Simulation summary

* O vacancy with added H and OH near the interface of SiO2 on Si(001) (model 3), d_int = 0.4 Å (in a-SiO2, from interface #1): HISS (remark: one site in one model; a lower structure may be missing; its depth differs with its charge; not checked against measurements) binding energy (positive if bound) relative to a free H atom and a free OH radical (charge +2 before and after) 7.75 eV, binding energy (positive if bound) relative to a free H atom and a free OH radical (charge 0 before and after) 6.65 eV, binding energy (positive if bound) relative to a free H atom and a free OH radical (Fermi level at the VBM of Si) 6.65 eV, binding energy (positive if bound) relative to a free H atom and a free OH radical (Fermi level at mid-gap of Si) 6.65 eV, binding energy (positive if bound) relative to a free H atom and a free OH radical (Fermi level at the CBM of Si) 6.65 eV